DFT results

- rhombohedral ScYO2 (R-3m): r²SCAN a 3.560 Å, unit-cell parameter c 18.27 Å
- MnHfAs2 (P-3m1): PBEsol+DMFT maximum dynamically screened moment of a d shell in the paramagnetic state 3.706 μ_B, highest instantaneous on-site magnetic moment of the d electrons 3.838 μ_B